Calculated properties

| Formula | Case | Theory | Remark | Result |
|---|---|---|---|---|
| gas-phase reaction AlCp3 → AlCp2 + Cp | - | ωB97M(2)//PBE0-D3(BJ) | not checked against measurements | BDE_298 273.4 kJ/mol |
| gas-phase reaction PMe2(NEtMe) → PMe2 + NEtMe | - | ωB97M(2)//PBE0-D3(BJ) | not checked against measurements | BDE_298 297.8 kJ/mol |
| gas-phase reaction MoCpH(CO)3 → MoCpH(CO)2 + CO | - | r2SCAN-D4//PBE0-D3(BJ) | this method missed its lab check; a ground state's spin is unsure | BDE_298 234.9 kJ/mol |
| the gas-phase reaction MgClBr → MgCl + Br | - | ωB97M(2)//PBE0-D3(BJ) | not checked against measurements | BDE_298 389.1 kJ/mol |
| gas-phase reaction RhCp(CO)(NCMe) → RhCp(NCMe) + CO | NCMe: acetonitrile | PBE0-D3(BJ) | not checked against measurements | BDE_298 222.6 kJ/mol; reaction entropy at a temperature of 298 K and a pressure of 1 bar 168 J/(mol K) |
| gas-phase reaction ZnCl2(C2H4) → ZnCl2 + C2H4 | - | ωB97M(2)//PBE0-D3(BJ) | not checked against measurements; a ligand is only loosely held | BDE_298 30.5 kJ/mol |
| gas-phase reaction Ta(NtBu)(NMe2)3 → Ta(NtBu)(NMe2)2 + NMe2 | - | r2SCAN-D4//PBE0-D3(BJ) | not checked against measurements | BDE_298 357.1 kJ/mol |
| the gas-phase reaction CoCp(CO)(PEt3) → CoCp(CO) + PEt3 | - | ωB97M(2)//PBE0-D3(BJ) | this method missed its lab check; far from the other functionals | BDE_298 322.5 kJ/mol |
| gas-phase reaction ZnCl(OEt) → Zn(OEt) + Cl | - | r2SCAN-D4//PBE0-D3(BJ) | - | BDE_298 433.3 kJ/mol |
| gas-phase reaction BMe2(OAc) → BMe2 + OAc | - | r2SCAN-D4//PBE0-D3(BJ) | not checked against measurements | BDE_298 510.0 kJ/mol |
| gas-phase reaction TaI2 → TaI + I | - | CCSD(T)//PBE0-D3(BJ) | a ground state's spin is unsure; spin-orbit coupling is treated only roughly | BDE_298 386.4 kJ/mol |
| gas-phase reaction Hf(SiH3)(OMe)3 → Hf(SiH3)(OMe)2 + OMe | - | r2SCAN-D4//PBE0-D3(BJ) | not checked against measurements | BDE_298 497.8 kJ/mol |